crystal & space group & case & method & remark & result \\
\hline
L12 MgAg$_3$ & - & (111) slab, 9.4 Å film & DFT (LDA) & doubtful: it includes the strain energy of another functional's geometry & surface formation energy 1.15 J m-2 \\
Y2ScAlO6 & R3 & neutral Sc-on-Y antisite (site 2 of 2), 40-atom cell, from the pure elements & DFT-PBEsol & - & defect formation enthalpy ΔH$_f$ 0.49 eV \\
1T-TaS2 & P-3m1 & sheet, 1 layer & revPBE & - & density of states N(E) averaged over approximately E$_F$ ± 0.2 eV 0.492 states/eV per atom \\
WFeCo$_2$P$_2$ & Pmn2$_1$ & (100) slab, 7.2 Å film & DFT-PBEsol & - & mean nearest-neighbour (NN) spacing 2.229 angstrom; film thickness t from the outermost nuclear positions 5.677 angstrom; shortest interatomic distance d$_{min}$ 2.154 angstrom \\
tantalum pentoxide & Pmmn & N$_\text{O}$ defect (site 3 of 3), 10% N & DFT-PBE & doubtful: the moment doesn't fit the electron count, so bands are partly filled on this k-mesh & net magnetic moment of the simulation cell (spin only) 0.716 μB; highest spin moment of any atom 0.195 μB \\
AlBN$_2$ & - & (11$\bar{2}$0) slab, about 7 Å thick, with P for the outermost N & HSE06@PBE & - & calculated minimum direct band gap 2.999 eV \\
ordered AlAs$_{0.5}$Sb$_{0.5}$ & R3m & neutral Sb$_\text{As}$ defect, 28-atom cell, from the pure elements & DFT (LDA) & doubtful: it includes the strain energy of another functional's geometry & defect formation enthalpy ΔH$_f$ 0.35 eV \\
B2 YCu & - & (110) slab, 7.4 Å film & DFT (r2SCAN) & - & E$_{vac}$ − E$_F$ 3.22 eV \\
barium hexafluorogermanate & R$\bar{3}$m & (11$\bar{2}$0) slab, 3.7 Å film & HSE06@PBE & - & valence band maximum below the vacuum level 10.62 eV \\
B20 nickel monosilicide & P2$_1$3 & Ge$_\text{Si}$ defect, 25% Ge & DFT-PBEsol & - & a 4.520 angstrom; mean distance between the dopant and its 7 nearest neighbours 2.445 angstrom; relative change in volume per atom 3.379 % \\
ordered PbTe$_{0.5}$S$_{0.5}$ & R$\bar{3}$m & (11$\bar{2}$0) slab, 10.9 Å film & hybrid DFT (HSE06) & - & EA 4.11 eV \\
Ba$_2$Mn$_2$Bi$_2$O & P6$_3$/mmc & Ga$_\text{Mn}$ defect, 8.33% Ga & r2SCAN+rVV10 & not the ground state & density of states N(E) averaged over approximately E$_F$ ± 0.4 eV 0.122 states/eV per atom; spin polarization near E$_F$ -46.51 %; net magnetic moment of the simulation cell (spin only) 53.92 μB; highest spin moment of any atom 3.735 μB \\
SnSi7Ge8 & I-4m2 & - & HSEsol & - & calculated width of the largest electronic gap close to E$_F$ 0.913 eV; calculated energy gap between occupied and unoccupied states 0.913 eV \\
Co$_2$GaAl$_2$ & P3m1 & Zn$_\text{Al}$ defect (6-fold site), 1 in 12 & DFT-PBEsol & - & a 3.981 angstrom; c-axis length 4.823 angstrom; mean distance between the dopant and its 6 nearest neighbours 2.401 angstrom; relative change in volume per atom -0.022 % \\
ZrSn$_3$Te$_8$ & R$\bar{3}$m & As$_\text{Te}$ defect (next to 3 Sn), 12.5% As & DFT-PBEsol & - & a 7.928 angstrom; c-axis length 19.93 angstrom; mean distance between the dopant and its 3 nearest neighbours 2.716 angstrom; relative change in volume per atom -2.603 % \\
WMoTe4 & Pmn21 & sheet, 1 layer & rev-vdW-DF2 & - & cleaving energy 0.36 J m-2 \\
Zn3Si2GeN6 & P31m & (10-10) surface, 9.4 Å film & r2SCAN+D3(BJ) & doubtful: it includes the strain energy of another functional's geometry & surface formation energy 1.51 J m-2 \\
ordered PtGe$_{0.25}$Si$_{0.75}$ & Pm & Cu$_\text{Pt}$ defect (site 3 of 4), 1 in 16 & DFT-PBEsol & - & energy of substitution 1.24 eV \\
Cd2SbPS6 & Cm & sheet, 1 layer & PBE+D3(BJ) & doubtful & EA 4.64 eV \\
sodium perrhenate & I4$_1$/a & (001) slab, 11.5 Å film & r2SCAN+rVV10 & - & EA 4.60 eV \\
Ga$_2$AlPAs$_2$ & I$\bar{4}$m2 & neutral Al$_\text{Ga}$ defect, 30-atom cell, from the pure elements & DFT-PBEsol & - & defect formation enthalpy ΔH$_f$ -0.29 eV \\
ordered Zn$_{0.75}$Cd$_{0.25}$Te$_{0.75}$Se$_{0.25}$ & R3m & - & DFT (r2SCAN) & - & harmonic mean of the directional hole effective masses 0.240 m₀; mixing energy relative to Zn$_3$CdTe$_4$ and Zn$_3$CdSe$_4$ in the P$\bar{4}$3m structure 15.70 meV per atom \\
Co$_3$Si$_2$ & P$\bar{6}$m2 & (11$\bar{2}$0) slab, 5.6 Å film & DFT-PBEsol & - & E$_{vac}$ − E$_F$ 5.08 eV \\
magnesium sulfide & P6$_3$mc & (10$\bar{1}$0) slab, 7.0 Å film & MACE-MPA-0+D3(BJ) (machine-learned potential) & - & surface formation energy 0.78 J m-2 \\